DFT-HSE06 gives TeSe<sub>2</sub> (C2/m) a calculated single-layer band gap of 2.05 eV.
DFT-HSE06 gives As<sub>4</sub>Se<sub>2</sub>S<sub>3</sub> (C2/c) a calculated single-layer band gap of 1.62 eV.
r²SCAN+rVV10 predicts that NiHfTe (Cmcm) has a calculated single-layer band gap of 0.00 eV.
DFT-HSE06 predicts that ordered HfSe<sub>0.5</sub>S<sub>1.5</sub> (P-3m1) has a calculated single-layer band gap of 1.69 eV.
DFT-HSE06 gives Cr2ZrO8 (P-3m1) a calculated single-layer band gap of 3.47 eV.
DFT-HSE06 gives mercury(I) perrhenate (P2<sub>1</sub>/c) a calculated single-layer band gap of 4.12 eV.
DFT-HSE06 gives CrTeBr (P3m1) a calculated single-layer band gap of 1.28 eV.
DFT-HSE06 predicts that SnTeSe<sub>4</sub> (C2/m) has a calculated single-layer band gap of 0.87 eV.
DFT-HSE06 gives NaBiGeS3 (P21/m) a calculated single-layer band gap of 2.06 eV.
DFT-HSE06 gives C<sub>12</sub>H<sub>12</sub>Cu<sub>2</sub>N<sub>8</sub> (P2<sub>1</sub>/c) a calculated single-layer band gap of 2.98 eV.
DFT-HSE06 gives TlBiHg<sub>2</sub>Br<sub>8</sub> (P-1) a calculated single-layer band gap of 3.36 eV.
DFT-HSE06 gives PtTi<sub>2</sub>Se<sub>6</sub> (C2/m) a calculated single-layer band gap of 0.43 eV.
DFT-HSE06 gives V<sub>3</sub>TeCl<sub>7</sub> (P3m1) a calculated single-layer band gap of 2.23 eV.
r²SCAN+rVV10 gives LuSeAt (Pmmn) a calculated single-layer band gap of 2.45 eV and a calculated E<sub>g</sub> (monolayer, with SOC) of 2.00 eV.
DFT-HSE06 predicts that LaS<sub>2</sub>Br<sub>2</sub> (C2/m) has a calculated single-layer band gap of 2.56 eV.
r²SCAN+rVV10 predicts that Mn3GeS7 (P1) has a calculated single-layer band gap of 0.72 eV and a calculated smallest direct gap of the isolated layer of 0.85 eV.
DFT-HSE06 predicts that CoGeTe<sub>3</sub> (R-3) has a calculated single-layer band gap of 0.99 eV.
DFT-HSE06 gives MnHfF<sub>6</sub> (C2/m) a calculated single-layer band gap of 6.09 eV.
DFT-HSE06 predicts that C<sub>12</sub>H<sub>10</sub>Br<sub>2</sub>FeN<sub>2</sub>O<sub>6</sub> (P2<sub>1</sub>/c) has a calculated single-layer band gap of 2.26 eV.
DFT-HSE06 predicts that Na2(NH3)2B12H12 (P-3m1) has a calculated single-layer band gap of 5.57 eV.
DFT-HSE06 gives ScPu<sub>2</sub>Br<sub>6</sub> (C2/m) a calculated single-layer band gap of 0.85 eV.
DFT-HSE06 predicts that LiInBr<sub>4</sub> (C2/m) has a calculated single-layer band gap of 3.77 eV.
DFT-HSE06 predicts that uranyl hydroxide (Pbca) has a calculated single-layer band gap of 4.91 eV.
DFT-HSE06 gives Ca<sub>5</sub>O<sub>4</sub>(OH)<sub>2</sub> (P-3m1) a calculated single-layer band gap of 4.28 eV.
DFT-HSE06 predicts that titanium trichloride (P3<sub>1</sub>) has a calculated single-layer band gap of 2.83 eV.
r²SCAN+rVV10 predicts that Bi<sub>3</sub>SbTe<sub>6</sub> (P2<sub>1</sub>/m) has a calculated single-layer band gap of 0.51 eV, a calculated smallest direct gap of the isolated layer of 0.65 eV and a calculated E<sub>g</sub> (monolayer, with SOC) of 0.21 eV.
DFT-HSE06 gives potassium pyruvate (P2<sub>1</sub>/c) a calculated single-layer band gap of 4.35 eV.
DFT-HSE06 predicts that MgCo<sub>5</sub>MnO<sub>12</sub> (P1) has a calculated single-layer band gap of 2.65 eV.
r²SCAN+rVV10 gives Ba<sub>2</sub>AgZn (R3m) a calculated single-layer band gap of 0.00 eV.
DFT-HSE06 gives Ga2SnI6 (R3) a calculated single-layer band gap of 3.05 eV.
DFT-HSE06 gives Pb<sub>3</sub>O<sub>2</sub>(SeO<sub>3</sub>) (Cmc2<sub>1</sub>) a calculated single-layer band gap of 4.11 eV.
DFT-HSE06 gives Bi2Te2S (R-3m) a calculated single-layer band gap of 1.43 eV.